DFT results

NbBaK5As4 (Cc) / r2SCAN+rVV10 / nearest-neighbour Nb–As distance 2.48 Å / nearest-neighbour Ba–As distance 3.30 Å / nearest-neighbour K–As distance 3.30 Å
Al4CaSrO8 (Imm2) / r2SCAN / nearest-neighbour Al–O distance 1.74 Å / nearest-neighbour Ca–O distance 2.39 Å / nearest-neighbour Sr–O distance 2.59 Å
K3La2YO6 (C2/m) / r2SCAN / nearest-neighbour Y–O distance 2.32 Å / nearest-neighbour La–O distance 2.45 Å / nearest-neighbour K–O distance 2.79 Å
Sn2Al3La3 (Cmcm) / r2SCAN / shortest Al–Al bond length 2.48 Å / nearest-neighbour Al–Sn distance 2.69 Å / nearest-neighbour La–Al distance 3.19 Å
In3IrCa (Pnma) / r2SCAN / nearest-neighbour Ir–In distance 2.65 Å / nearest-neighbour Ca–Ir distance 3.20 Å
PaMgLiS4 (Imma) / r2SCAN / nearest-neighbour Li–S distance 2.50 Å / nearest-neighbour Pa–S distance 2.59 Å / nearest-neighbour Mg–S distance 2.60 Å
C3H6N7NaO2 (C2/c) / r2SCAN+rVV10 / nearest-neighbour O–H distance 0.98 Å / nearest-neighbour C–H distance 1.08 Å / nearest-neighbour C–N distance 1.30 Å / shortest N–N bond length 1.31 Å / nearest-neighbour Na–O distance 2.32 Å
CuAuSe2 (C2/m) / r2SCAN+rVV10 / nearest-neighbour Cu–Se distance 2.36 Å / nearest-neighbour Au–Se distance 2.44 Å
Yb2Ti(BO3)2 (C2/m) / r2SCAN+U / nearest-neighbour B–O distance 1.37 Å / nearest-neighbour Ti–O distance 2.12 Å / nearest-neighbour Yb–O distance 2.45 Å
Fr2AgPbF6 (Fm-3m) / r2SCAN / nearest-neighbour Ag–F distance 2.32 Å / nearest-neighbour Pb–F distance 2.32 Å / nearest-neighbour Fr–F distance 3.28 Å
Zn2Pt5Pd5 (C2/m) / r2SCAN / nearest-neighbour Pd–Pt distance 2.71 Å / nearest-neighbour Pd–Zn distance 2.72 Å / shortest Pt–Pt bond length 2.72 Å / nearest-neighbour Pt–Zn distance 2.72 Å
Ti5AlSn3 (P63/mcm) / r2SCAN / nearest-neighbour Ti–Al distance 2.63 Å / shortest Ti–Ti bond length 2.79 Å / nearest-neighbour Ti–Sn distance 2.81 Å
PdCa3Sb3 (C2/m) / r2SCAN+rVV10 / nearest-neighbour Pd–Sb distance 2.67 Å / shortest Sb–Sb bond length 3.02 Å / nearest-neighbour Ca–Sb distance 3.11 Å / nearest-neighbour Ca–Pd distance 3.17 Å
MgMn2Pt3 (P4/mmm) / r2SCAN / nearest-neighbour Mn–Pt distance 2.70 Å / nearest-neighbour Mg–Pt distance 2.75 Å
InMg15 (P-6m2) / r2SCAN / shortest Mg–Mg bond length 3.15 Å / nearest-neighbour Mg–In distance 3.16 Å
AgPt2NiSc4 (R-3m) / r2SCAN / nearest-neighbour Sc–Ni distance 2.74 Å / nearest-neighbour Sc–Pt distance 2.75 Å / nearest-neighbour Sc–Ag distance 2.88 Å